Simulation summary

GaAs, C_As–Va_As, charge -1, spin 1/2, about C1 symmetry, nucleus: As with 4 Ga at 2.44 to 2.51 Å, 2.48 Å from the atom with the most spin
functional: HSE06
remark: this charge is never the stable one; the isotropic part lacks core polarization; in a test radical the isotropic part was over 25% off the all-electron value
isotropic part of the ⁷⁵As hyperfine interaction: 122 MHz
⁷⁵As anisotropic HFCC (A∥ − A_iso)/2: 18.2 MHz

ZnS, layered hexagonal, buckling suppressed by constraint, Cd dopant on 4.17% of cation sites, 0 GPa, Zn₄₆Cd₂S₄₈ quasirandom supercell, single configuration
functional: PBEsol
remark: not checked against measurements
ΔE relative to wurtzite: 334.7 meV per formula unit

CO₂* → CO* + O* on Si-terminated Mo₃Si(110) with 17.0 O nm⁻² preadsorbed, in-plane cell area 1.35 nm²
functional: optB88-vdW//rev-vdW-DF2
remark: the same calculation in rev-vdW-DF2 missed its lab check on clean surfaces' barriers; the layer has a lower arrangement that the search missed; the surface itself rearranges; counts from the reactant's rearranged layer; the top may be too high, as its layer is in a higher form than the reactant's; the search may have missed a lower arrangement of the layer; may include a further rebuilding of the surface
E_TS relative to the gas-phase reactant: 1.26 eV

hydrogen-passivated Si(100)-2×1 surface with one hydrogen atom on each dimer atom, etch step (*Si)2(*SiH)SnH + H(g) → (*Si)2SnH2 + *SiH• (H• breaking the Sn-Si dimer bond, from the Sn side; Sn in place of the reacting Si atom), simulation cell of 1.18 nm²
functional: rev-vdW-DF2//r²SCAN+rVV10
remark: not checked against measurements
E_rxn (product minus isolated reactants): -1.03 eV

aqueous conversion of [Fe(C4H5NO4)(H2O)3]⁺ (distorted octahedral, sextet, ligand bound by 1 amine N and 2 carboxyl O) to [Fe(C4H5NO4)(H2O)4]⁺ (capped trigonal prismatic, sextet, ligand bound by 1 amine N and 2 carboxyl O), balanced by liquid water; ligand, in any protonation state: iminodiacetate
functional: ωB97M-V/SMD//B3LYP-D4 with no outer waters
remark: not checked against measurements
standard free energy change ΔG° at 25 °C: 23.0 kJ mol⁻¹

1T-HfS₂, Si_S
functional: r²SCAN+rVV10
remark: the spin is unsure; this charge state isn't settled
m_loc(Si), q = +3, PAW-sphere projection: 0.02 μ_B
m_loc(Si), q = 0, PAW-sphere projection: 0.41 μ_B
m_loc(Si), q = -1, PAW-sphere projection: 0.20 μ_B

amorphous ternary oxide containing gallium and zinc in a mole ratio of 1 to 5, O atom (neighbours Zn at 1.93 Å (which has 4 O), Zn at 1.94 Å (4 O), Zn at 1.96 Å (4 O), Zn at 2.06 Å (5 O); 3.55 Å from the defect) at an O vacancy (charge 0; the missing O was bonded to 4 Zn; nearest metals Zn at 1.5 Å, Zn at 1.6 Å, Zn at 2.3 Å, Zn at 2.4 Å and Zn at 3.6 Å), broadening of 1 eV, energy axis shifted so the ZnO peak matches experiment
functional: r²SCAN with half a core hole
remark: not checked against measurements; a learned potential made the glass
O K-edge XAS peak cross-section (1st of 2 peaks): 1.06 Mb
maximum cross-section σ_max of O K-edge absorption peak 2 of 2: 0.54 Mb

AlH₃/D0_23-ZrAl₃(110) (Al-terminated)
functional: rev-vdW-DF2
remark: this method missed its lab check
adsorption energy (negative values indicate binding): -2.19 eV
E_form (ref. Al(s), H₂(g)): -0.80 eV

the gas-phase ligand exchange SiHCl2CH2CH3 + Zn(C2H5)2 → SiHCl(CH2CH3)2 + Zn(C2H5)Cl
functional: PBE0-D3(BJ)//ωB97X-D3(BJ)
remark: not checked against measurements
enthalpy change of the reaction at 298 K: -75.5 kJ mol⁻¹

amorphous ternary oxide containing indium and gallium in a mole ratio of 1 to 2, Ga atom (neighbours O at 1.83, 1.83 and 1.91 Å; nearest metal Ga at 2.68 Å; 4.28 Å from the defect) with the most spin in its sphere at an O vacancy holding one H (charge 0; as H on metal; the missing O was bonded to 4 Ga; nearest metals Ga at 1.7 Å, Ga at 2.0 Å, Ga at 2.1 Å, Ga at 2.1 Å and Ga at 3.3 Å)
functional: HSE06 on r²SCAN geometries
remark: a learned potential made the glass; this form is never the stable one in HSE06
local s spin magnetization inside the PAW sphere: 0.084 electrons
p-electron spin moment of the atom within its PAW sphere: 0.102 electrons
d component of the site-projected spin magnetisation (PAW sphere): 0.019 electrons

GaP, Va_P–Hᵢ, charge +1, spin 1/2, about Cs symmetry, nucleus: P with 4 Ga at 2.35 to 2.38 Å, 2.37 Å from the atom with the most spin, mean of 2 alike
functional: PBEsol on HSE06 geometries
remark: this charge is never the stable one
Voronoi spin population of the atom: 0.026 electrons

a-SiBCN containing 8 at.% H (Si₂₈B₂₄N₅₄C₈H₁₀ cell), reaction B-C + CH3OH → B-OCH3 + H-C of one molecule with one B-C bond, local environment of one bond selected as typical: 1.55 Å long, 2 N and 1 C on the attacked B, 2 B and 2 Si on the outgoing C, whose other bonds lie at 99°, 111° and 118° to it
functional: r²SCAN on r²SCAN+rVV10 geometries
remark: not checked against measurements; the glass is a bond-switching model; this glass's gap and easiest reactions may be those of defects
initial-state energy (molecule next to the bond) referenced to the free gas and the bare glass: -0.34 eV

AlN, Au_Al, charge 0, spin 1, about C1 symmetry, nucleus: Au with 4 N at 2.11 to 2.18 Å, part of the defect and with the most spin
functional: HSE06
remark: transition-metal guests' couplings missed their lab check; the orbital term is left out, and may be large
principal component of the ¹⁹⁷Au HFC tensor with the smallest absolute value: -94.1 MHz
A(¹⁹⁷Au) principal value (second largest in magnitude): -102 MHz
largest-magnitude ¹⁹⁷Au hyperfine A-tensor eigenvalue: -116 MHz
¹⁹⁷Au isotropic hyperfine constant, core-polarization contribution: -45.5 MHz

the product complex of the gas-phase ligand exchange Hf(CH3O)(CH3)3 + Al(CH3)3 → Hf(CH3)4 + Al(CH3O)(CH3)2, singlet
functional: PBE0-D3(BJ)//ωB97X-D3(BJ)
remark: not checked against measurements
H − H(separated reactants) at 298 K: -99.1 kJ mol⁻¹

alpha-Al2O3 [R-3c], Ca on Al's site next to N on O's site, in its lowest form at each charge
functional: HSE06
remark: its two charges lie on unlike sites or axes; not checked against measurements
(-1/0) defect level above the top of the valence band: 2.29 eV
dε(0/-1)/dP, referenced to the VBM: 2 meV/GPa
∂(E_CBM − ε(0/-1))/∂P: 49 meV/GPa

elementary step Si₂Cl₆* → SiCl₂SiCl₃* + Cl* on the F-precovered (5.1 per nm²) Si-terminated IrSi(011) surface, axes b < a < c, in-plane cell area 1.57 nm²
functional: harmonic transition-state theory on RPBE//rev-vdW-DF2
remark: the saddle has no imaginary mode on a rigid slab; may be too fast, as any rise to the separated fragments isn't counted
log₁₀ of the reaction probability per gas-surface collision at 300 °C, without blocking by the layer: -33.0